Q: What does GGA-PBEsol give for an isolated Os adatom on Ru(10-10) (remark: functionals disagree on its spin)?
A: The distance to the nearest Ru atom (at its lowest site) is 2.48 Å, the height above the clean surface's outermost atom (at its lowest site) is 1.40 Å, the Bader charge (at its lowest site) is -0.15 e and the magnitude of its Hirshfeld spin moment (at its lowest site) is 0.00 μB.